formula, system, theory, remark, shortest bond length Ru-Ru [Å], longest bond length Ru-Ru [Å], bond length Ru-Si (to the adsorbate) [Å]
pristine ruthenium (0001) substrate, "surface Ru atom (bonded to 9 Ru, and to Si of the adsorbate; level with the adsorbate-free surface's top heavy atom; one of 3 alike) beside the adsorbed product of the step SiH2Cl* → SiH2* + Cl* (earlier: SiH2Cl2 dissociates at its bond to Cl), adsorbate coverage of 0.99 per nm²", r2SCAN+rVV10, "two H had left the Si atom beforehand, which the equation doesn't show; the product may have lower forms", 2.58, 2.89, 2.34